Calculated properties

Si0.5Ge0.5(100)-(2×1), with one H on each dimer atom, N atom (in C4H12NSi; bonded to 2 C and Si) of the adsorbed product of the step Si-H* + SiH2(NEt2)2 → Si-SiH2(NEt2)* + HNEt2, coverage 0.82 per nm² by r2SCAN on r2SCAN+rVV10 geometries (remark: one random arrangement of the alloy; the product may have lower forms) => Bader charge of N (ground state) -1.56 e, Bader charge of N (with the core hole, counting its charge) -1.35 e, adsorbate's gain of Bader electrons with the core hole (which overstates the charge transfer) 0.64
amorphous SiO2 with a surface fluorine density of 4.1 nm⁻², N atom (in C8H24MoN4; bonded to 2 C and Mo; one of 3 alike) of reacted Mo(NMe2)4 (inserted into a surface Si-O bond), adsorption density 0.69 nm⁻² by r2SCAN on r2SCAN+rVV10 geometries (remark: one small patch, and a learned potential made the glass; the surface is metastable, as it has a lower form; other products may be lower) => Bader charge of N (ground state) -1.10 e, Bader charge of N (with the core hole, counting its charge) -1.15 e, adsorbate's gain of Bader electrons with the core hole (which overstates the charge transfer) 0.12, range of the initial-state N 1s shifts over the like atoms (highest less lowest) 0.32 eV
clean NiSi(010) slab (Miller indices referred to the Pnma cell with b shortest), N atom (bonded to 2 C and Hf) of intact adsorbed HfCp(NMe2)3, adsorption density 0.44 nm⁻² by r2SCAN on r2SCAN+rVV10 geometries (remark: the thin slab distorts; the surface is metastable, as it has a lower form) => Bader charge of N (ground state) -1.29 e, Bader charge of N (with the core hole, counting its charge) -1.20 e, adsorbate's gain of Bader electrons with the core hole (which overstates the charge transfer) 0.47
bare (10-10) face of GaN, surface N atom (bonded to 3 Ga, and to C of the adsorbate; 0.1 Å below the adsorbate-free surface's top heavy atom) beside intact adsorbed HCOOH, adsorption density 1.01 nm⁻² by r2SCAN on r2SCAN+rVV10 geometries (remark: at best metastable, as a reacted form is lower) => Bader charge of N (ground state) -1.44 e, Bader charge of N (with the core hole, counting its charge) -1.26 e